Simulation summary

Within r²SCAN+rVV10, the reaction Nb-O + NH3 → Nb-NH2 + H-O of one molecule with one Nb-O bond in amorphous-phase Nb2O5 (reacting Nb–O bond of 3.39 Å, one selected for a low-lying TS, attacked Nb 5-fold coordinated by O, leaving O with 2 Nb neighbours at 113° and 134° to the bond, molecule not yet present) (remark: a learned potential made the glass) is found to have a Bader charge of the attacked Nb of 2.77 e and a Bader charge of the leaving O of -1.08 e.